Calculated properties

GW (G₀W₀@PBEsol) gives rhombohedral ordered Mg0.5Zn0.5Se (space group R3m) (+1.6% isotropic strain within the (10-10) plane) a theoretical minimum vertical band gap of 2.524 eV. PBE0 predicts that orthorhombic ordered K2LiAl0.5Ga0.5P2 (space group I222) (pressurized to 6 GPa) has a theoretical minimum vertical band gap of 3.552 eV. r2SCANh gives orthorhombic YbI2 (space group Pnnm) (applied [001]–[100] shear of +5.4%) (remark: 4f levels left out) a theoretical minimum vertical band gap of 4.696 eV and a median ħω of optical transitions of 8.014 eV. PBEsol+D3(BJ) predicts that BaSr2AlO4F (space group I4/mcm) (-2.4% biaxial strain in the (110) plane) has a theoretical minimum vertical band gap of 4.499 eV. DFT-LDA predicts that orthorhombic LiCaCl3 (space group Cmc21) (applied [001]–[010] shear of +2.25%) has a theoretical minimum vertical band gap of 5.137 eV. HSE06 hybrid DFT gives tetragonal WO3 (space group P-421m) (under uniaxial strain of -2.4% in the [001] direction, other dimensions fixed) a theoretical minimum vertical band gap of 2.671 eV. In experiments on unstrained WO3 (P21/c), the smallest direct gap is 3.5 eV (direct optical gap, photoelectrochemical). EV93 predicts that triclinic C8H6Br4 (space group P-1) has a theoretical minimum vertical band gap of 3.219 eV. PBE0 predicts that rhombohedral ordered Sn2.5Si0.5N4 (space group R-3m) has a theoretical minimum vertical band gap of 2.301 eV.